compound, space group, case, method, remark, result
TiMnSb, Pnma, "(010) surface, 7.6 Å film", PBEsol+DMFT, -, largest lasting magnetic moment of any d shell in the paramagnetic regime 3.585 μ_B; largest instantaneous d-shell moment m_inst 3.709 μ_B
Rb2MgI4, I4/mmm, -, r²SCAN, -, second-order elastic constant C44 3.35 GPa; polycrystalline Poisson's ratio ν (Hill average) 0.316; polycrystalline longitudinal elastic wave velocity vl 2.410 km/s; transverse elastic wave velocity in the polycrystal 1.250 km/s; elastic Debye temperature θD 118.0 K
Y₃Cu₂Pd₂Ga₄, Cm, -, r²SCAN, -, density of states N(E) averaged over approximately EF ± 0.4 eV 0.558 states/eV per atom; ΔE_mix vs. Immm Y₃Pd₄Ga₄ and Immm Y₃Cu₄Ga₄ 0.589 meV per atom
ordered TaW₀.₅Mo₀.₅(110), P4mm, 4.5 Å slab, r²SCAN, -, density of states N(E) averaged over approximately EF ± 0.2 eV 1.239 states/eV per atom
Ag₂CdSnS₂Se₂, C2, "neutral tin self-interstitial (Snᵢ), relative to the pure elements, supercell of 32 atoms", MACE-MPA-0 (machine-learned potential), -, formation energy 0.81 eV
ordered Cd₀.₂Zn₀.₈Te(010), Cm, 6.5 Å slab, HSE, -, electron affinity χ 3.31 eV
Mg3Zn2, Immm, "(100) surface, 6.6 Å film", HSE03, -, theoretical energy band gap 0.00 eV
NbIr3, P63/mmc, "(0001) surface, 8.9 Å film", GGA-PBEsol, -, vacuum work function 5.41 eV
Al₄GaB₇P₁₂, P3m1, intermediate pair, HSE, doubtful: the reference from which the result counts may be unsound, pair interaction energy E_int (negative values indicate attraction) -0.569 eV
Ba₂SrMg, P4mm, -, r²SCAN+SOC, -, density of states N(E) averaged over approximately EF ± 0.2 eV 1.287 states/eV per atom; average electron speed at the Fermi level 2.662 10⁵ m/s
ZrSnSe₄, P2/c, "two-dimensional crystal, 1-layer", HSEsol, -, theoretical minimum direct band gap 1.337 eV
RbK₂SnSb₃(010), Cm, 8.6 Å slab, DFT-LDA, -, valence band maximum below the vacuum level 3.21 eV
LaAgOSe, P4/nmm, -, MACE-MPA-0 (machine-learned potential), -, volume per atom 20.1 A^3/atom
Tl₂SeCl₂Br₄(101), I4/m, 5.8 Å slab, GGA-PBEsol, -, average nearest-neighbor distance ⟨dNN⟩ 2.642 angstrom; slab thickness d between the centres of the outermost atoms 3.100 angstrom; closest atom–atom distance 2.405 angstrom
Ru₃IrCo₃, P3m1, "nickel incorporated on the cobalt sublattice (Ni_Co) (site 1 of 6), 16.7% Ni-doped", GGA-PBEsol, -, "lattice parameter along the a axis 2.641 angstrom; c lattice constant 28.68 angstrom; ⟨dNN⟩ (dopant site, 12-fold coordination) 2.596 angstrom; ΔV/V (per-atom volumes) 0.199 %"
EuTa₂O₆, P4/mmm, "neutral interstitial lithium atom (Liᵢ), periodic cell with 36 atoms", GGA-PBEsol, -, maximum host-atom displacement Δr_max 0.229 angstrom